First-principles data

AlCaAsO (space group No. 186) | DFT-HSE06 | lattice constant a: 3.897 Å | lattice constant b: 6.750 Å | lattice constant c: 11.33 Å | density: 3.519 g/cm³ | mean distance to the nearest neighbour: 2.076 Å | mean distance from Al to its nearest neighbour: 1.749 Å